Simulation summary

Compound & Symmetry & Case & Theory & Calculated minimum direct band gap [eV] & measured \\
\hline
BiSb3Se2Te4 & Pm & sheet, 1 layer & r2SCAN+D3(BJ) & 1.054 & - \\
Mg3Zn2O5 & Immm & (010) surface, 6.4 Å film & HSE06@PBE & 4.116 & - \\
Cd3SeTe2 & I-4m2 & - & DFT-HSE06 & 1.473 & - \\
alpha-Ga2O3(0001) slab & R-3c & 9.1 Å film & GLLB-SC & 5.035 & bulk Ga2O3 (α (corundum), R-3c): smallest direct gap = 5.3 eV \\